{"formula": "h-BN", "case": "N vacancy, μ_tot(q = +1) = 0 μB, μ_tot(q = 0) = 1 μB", "xc": "DD-r2SCAN", "E(+1/0) - E_VBM [eV]": 3.96, "E_CBM - E(+1/0) [eV]": 2.78}
{"formula": "magnesium oxide (MgO)", "sg": "#225", "case": "O vacancy complexed with Ti at the Mg position, most stable geometry for each charge state", "xc": "DFT-HSE06", "remark": "not checked against measurements", "E(+1/0) - E_VBM [eV]": 4.61, "pressure coefficient of the (+1/0) transition level relative to the valence band maximum [meV/GPa]": 7, "pressure coefficient of E_C − ε(+1/0) [meV/GPa]": 58}
{"formula": "wurtzite AlN", "case": "Al vacancy complexed with Sc at the Al position, μ_tot(q = 0) = 3 μB, μ_tot(q = -1) = 2 μB", "xc": "DD-r2SCAN", "remark": "the spin is unsure", "E(0/−1) - E_VBM [eV]": 2.30, "E_CBM - E(0/−1) [eV]": 4.34}
{"formula": "Mg interstitial in a-Y2O3", "case": "lowest-energy site per supercell, averaged over supercells", "xc": "HSE06 on r2SCAN geometries", "remark": "not checked against measurements; a learned potential made the glass; charge or spin leaves the guest in some cells; a charge between them is left out, as it didn't stay on the guest", "E(+2/0) - E_VBM [eV]": 4.47}
{"formula": "an extra Ge atom in amorphous ZrO2", "case": "mean over cells' lowest sites", "xc": "HSE06 on r2SCAN geometries", "remark": "not checked against measurements; a learned potential made the glass; charge or spin leaves the guest in some cells", "E(+2/0) - E_VBM [eV]": 3.95}
{"formula": "monoclinic HfO2", "case": "Li interstitial defect complexed with Sn at the Hf position, total magnetic moment 1 μB for q = 0 and 0 μB for q = -1, metastable configuration at q = 0", "xc": "DFT-r2SCAN", "remark": "one charge is never the lowest (negative U); this method missed its lab check", "E(0/−1) - E_VBM [eV]": 3.31, "E_CBM - E(0/−1) [eV]": 1.27}
{"formula": "4H-CSi", "case": "C vacancy complexed with Sc at the Si position, hexagonal C site plus cubic (k) Si site, M(q = -1) = 0 μ_B, M(q = -2) = 1 μ_B", "xc": "DFT-r2SCAN", "remark": "the spin is unsure; this method missed its lab check", "E(−1/−2) - E_VBM [eV]": 2.28, "E_CBM - E(−1/−2) [eV]": 0.33}
{"formula": "A-La2O3", "case": "Mn interstitial defect", "xc": "DFT-HSE06", "remark": "a lower state may be missing; less sure for a partly filled d or f shell; r2SCAN misplaces the host's 4f levels; the host's gap may be too narrow; this method missed its lab check", "E(+1/−1) - E_VBM [eV]": 4.52, "E_CBM - E(+1/−1) [eV]": 0.72, "E(−1/−3) - E_VBM [eV]": 4.78, "E_CBM - E(−1/−3) [eV]": 0.45, "E(−3/−5) - E_VBM [eV]": 4.88, "E_CBM - E(−3/−5) [eV]": 0.36}
{"formula": "free-standing Janus WSSe ML (2H) containing Mo at one W site", "xc": "DFT-HSE06", "remark": "such values missed their lab check", "E(0/−1) - E_VBM [eV]": 2.51, "E_CBM - E(0/−1) [eV]": -0.27, "(0/-1) charge transition level relative to the vacuum level [eV]": -3.31}
{"formula": "As2Se3", "sg": "#12", "case": "Au at the As position, 4i site, CN = 3 (Se), mean d = 2.47 Å", "xc": "DD-RSH-CAM", "remark": "a lower state may be missing; spin-orbit coupling matters here, and is left out; less sure for a partly filled d or f shell; this method missed its lab check", "E(0/−2) - E_VBM [eV]": 0.27, "E_CBM - E(0/−2) [eV]": 0.66}
{"formula": "tetragonal O3PbTi", "sg": "#99", "case": "Rh at the Ti position", "xc": "r2SCAN with HSE06 band edges", "remark": "less sure for a partly filled d or f shell; a charge may not be stable; the host's gap is unsure", "E(+2/+1) - E_VBM [eV]": 0.17, "E_CBM - E(+2/+1) [eV]": 2.89}
{"formula": "BiSbTe3", "sg": "#10", "case": "H interstitial defect, ordered alloy", "xc": "DD-RSH-CAM", "remark": "an unsure finite-size correction; a charge may not be stable; a lower state may be missing; spin-orbit coupling matters here, and is left out; this method missed its lab check", "E(+1/−1) - E_VBM [eV]": 0.42, "E_CBM - E(+1/−1) [eV]": 0.05}